At the DFT-HSE06 level, tetragonal TcTaO4 [I4_1md, tetragonal] shows a maximum magnetic moment on an individual atom of 1.14 μ_B, a μ0M of 0.00 T and a ferromagnetic stabilization energy relative to the lowest competing magnetic order of -115 meV per magnetic atom. At the DFT-r2SCAN level, trigonal GdLa2O4 [P-3m1, trigonal] shows a modulus of rigidity (G) of 37 GPa and a Young's modulus of elasticity of 99 GPa. At the DFT-r2SCAN level, monoclinic HfGa2O5 [P2_1/c, monoclinic] shows an E_f of -2.7 eV/atom. At the DFT-r2SCAN level, ZrFe5Ge [P4/nmm] shows an E_f of -0.2 eV/atom. At the DFT-r2SCAN level, tetragonal SrBa3O3 [P4/nmm, tetragonal] shows an E_f of -2.4 eV/atom. According to DFT-r2SCAN, orthorhombic VThB4 [Cmmm, orthorhombic] has a maximum magnetic moment on an individual atom of 0.99 μ_B, a μ0M of 0.00 T, a magnitude of the spin polarisation of the Fermi-level density of states of 0.00 % and a ferromagnetic stabilization energy relative to the lowest competing magnetic order of -58 meV per magnetic atom. At the DFT-r2SCAN level, Ca5Fe2N6 [C2/c] shows a K0 of 93 GPa. According to r2SCAN+rVV10, monoclinic AgCoAs [P2_1/m, monoclinic] has a density ρ of 9.16 g/cm3, a formation energy ΔEcp relative to the most competing phases of 61 meV per atom, an atomisation energy per atom of 3.83 eV/atom and a total DOS at the Fermi energy of 0.35 per eV per atom. According to r2SCAN+rVV10, monoclinic CrPt2O7 [P2_1/c, monoclinic] (remark: the magnetic order is undecided) has a net spin moment of 0.1 Bohr magnetons per atom. According to r2SCAN+rVV10, trigonal SnYbPbTe3 [P3m1, trigonal] has a K0 of 46 GPa. At the r2SCAN+U level, ZrMoO4 [I41/amd] shows a maximum magnetic moment on an individual atom of 1.31 μ_B, a μ0M of 0.37 T and a ferromagnetic stabilization energy relative to the lowest competing magnetic order of 1 meV per magnetic atom. According to r2SCAN+U, triclinic Re3Ti5Ca8O24 [P-1, triclinic] has a maximum magnetic moment on an individual atom of 1.28 μ_B, a μ0M of 0.00 T and a ferromagnetic stabilization energy relative to the lowest competing magnetic order of -65 meV per magnetic atom.